First-principles data

La2PbHfO6 [R-3] by SevenNet-0 (machine-learned potential) => elastic stiffness coefficient c44 31.01 GPa, Poisson's ratio from the Hill-averaged bulk and shear moduli 0.304, longitudinal wave velocity of the polycrystalline aggregate 4.177 km s⁻¹, polycrystalline shear wave velocity 2.218 km s⁻¹, elastic Debye temperature θD 289.8 K
ordered Sc0.6In0.2Al0.2N [R3m] by MACE-MPA-0 (machine-learned potential) => elastic stiffness coefficient c44 106.5 GPa, Poisson's ratio from the Hill-averaged bulk and shear moduli 0.252, longitudinal wave velocity of the polycrystalline aggregate 8.354 km s⁻¹, polycrystalline shear wave velocity 4.809 km s⁻¹, elastic Debye temperature θD 710.6 K
ordered W0.5Mo0.5O3 [P4/mmm] by CHGNet 0.3.0 (machine-learned potential) => elastic stiffness coefficient c44 48.77 GPa, Poisson's ratio from the Hill-averaged bulk and shear moduli 0.296, longitudinal wave velocity of the polycrystalline aggregate 7.707 km s⁻¹, polycrystalline shear wave velocity 4.146 km s⁻¹, elastic Debye temperature θD 567.6 K
Li8IrO6 [P63cm] by MACE-MPA-0 (machine-learned potential) => elastic stiffness coefficient c44 33.12 GPa, Poisson's ratio from the Hill-averaged bulk and shear moduli 0.302, longitudinal wave velocity of the polycrystalline aggregate 5.268 km s⁻¹, polycrystalline shear wave velocity 2.808 km s⁻¹, elastic Debye temperature θD 433.0 K
pyrochroite MnH2O2 [P-3m1] by r2SCAN+rVV10 (remark: not the ground state) => elastic stiffness coefficient c44 28.84 GPa, largest local magnetic moment (spin contribution) 4.566 μB, Poisson's ratio from the Hill-averaged bulk and shear moduli 0.256; vs expt.: ordered moment 4.9 μB (trigonal, for Mn, 4.2 K)
Ca2LaRuO6 [R-3] by GGA-PBEsol (remark: not the ground state) => elastic stiffness coefficient c44 50.72 GPa, largest local magnetic moment (spin contribution) 1.504 μB, Poisson's ratio from the Hill-averaged bulk and shear moduli 0.308, longitudinal wave velocity of the polycrystalline aggregate 6.359 km s⁻¹, polycrystalline shear wave velocity 3.350 km s⁻¹, elastic Debye temperature θD 464.9 K
HfSSe [P3m1] by PET-OMat-S+D3(BJ) (machine-learned potential) => elastic stiffness coefficient c44 15.12 GPa, Poisson's ratio from the Hill-averaged bulk and shear moduli 0.215
La4Hf3O12 [R-3] by MACE-MPA-0 (machine-learned potential) => elastic stiffness coefficient c44 74.62 GPa, Poisson's ratio from the Hill-averaged bulk and shear moduli 0.287, longitudinal wave velocity of the polycrystalline aggregate 5.466 km s⁻¹, polycrystalline shear wave velocity 2.987 km s⁻¹, elastic Debye temperature θD 413.7 K